{"compound": "Ti diffusion along the coincidence interface of Ru(0001) with Al-terminated α-Al2O3(0001)", "system": "matched at 3:1 surface cells, rotated by 30°, Al2O3 strained by -1.6% and -1.6%", "method": "DFT (PBEsol)", "remark": "the same calculation in r2SCAN missed its lab check; an idealized interface; the cell's two interfaces act on each other across the thin layer", "migration barrier of the pair of substitutional Ti and a vacancy on Ru sites (along [2-1-10]) [eV]": 2.15, "migration barrier of the pair of substitutional Ti and a vacancy on Ru sites (along [01-10]) [eV]": 2.15, "migration barrier of the Ti interstitial or interstitialcy (along [2-1-10]) [eV]": 1.35, "migration barrier of the Ti interstitial or interstitialcy (along [01-10]) [eV]": 1.35}